Calculated properties

formula, system, functional, remark, result
Ni(Me-amd)2 → SiH2I2 thermal ALD cycle for NiSi on Ni/Si-terminated NiSi(010) (axes b < a < c), "doses: 10 Pa for 2 s then 100 Pa for 10 s, with 5 s purges, Me-amd: N,N'-dimethylacetamidinate", a mean-field microkinetic model on r²SCAN+rVV10//rev-vdW-DF2 (worse than guessing on published processes), "this model missed its lab check; growth from the precursor alone may be false; the precursor already loosens a ligand as it lands; the model has no sink for the precursor's carbon, so any that stays limits growth; some by-products' volatility is assumed; saturation is unsure, as dense layers rebuild the surface; unlimited, CVD-like growth from an endless supply of gas, off the film's composition, with solid C favoured", net Ni GPC at 200 °C 0.17 atoms/nm²; net Si GPC at 200 °C 0.035 atoms/nm²; net Ni GPC at 300 °C 29 atoms/nm²; net Si GPC at 300 °C 2.4 atoms/nm²
"thermal ALD of Ni2Si on Ni-terminated δ-Ni2Si(100) (axes b < a < c) from Ni(iPr-amd)2, then SiH3Cl", "doses: 10 Pa for 2 s then 100 Pa for 10 s, with 5 s purges, iPr-amd: N,N'-diisopropylacetamidinate", a mean-field microkinetic model on r²SCAN+rVV10//rev-vdW-DF2 (worse than guessing on published processes), "this model missed its lab check; growth from the precursor alone may be false; the model has no sink for the precursor's carbon, so any that stays limits growth; saturation is unsure, as dense layers rebuild the surface; no growth of Ni2Si, with solid C favoured; that may be false, as this functional puts deposition too far uphill", net Ni GPC at 200 °C 0.0079 atoms/nm²
"thermal ALD of Ni on Ni(111) from Ni(dmap)2, then HCOOH", "doses: 10 Pa for 2 s then 100 Pa for 10 s, with 5 s purges, dmap: 1-dimethylamino-2-propoxide", a mean-field microkinetic model on optB88-vdW//rev-vdW-DF2 (worse than guessing on published processes), "this model missed its lab check; the model has no sink for the precursor's carbon, so any that stays limits growth; unlimited, CVD-like growth from an endless supply of gas, with solid C favoured", net Ni GPC at 400 °C 81 atoms/nm²